First-principles data

At the the study of doping limits (r2SCAN, against HSE06's band edges) level, Cu3MgCdIn3Si4S16 [Pc, monoclinic] shows a CBM energy minus n-type Fermi-level pinning energy of 1.13 eV.
At the the study of doping limits (r2SCAN+rVV10, against HSE06's band edges) level, Cd2Sn2As3P [C2, monoclinic] shows a CBM energy minus n-type Fermi-level pinning energy of -0.65 eV and a lowest Fermi level attainable by p-type doping, referenced to the VBM of -0.03 eV.
According to the study of doping limits (r2SCAN, against HSE06's band edges), cubic Hf3N4 has a CBM energy minus n-type Fermi-level pinning energy of 0.30 eV and a lowest Fermi level attainable by p-type doping, referenced to the VBM of 0.07 eV.
At the the study of doping limits (r2SCAN, against HSE06's band edges) level, Mg2SnO4 (magnesium tin oxide) [P4122, tetragonal] shows a CBM energy minus n-type Fermi-level pinning energy of 0.12 eV.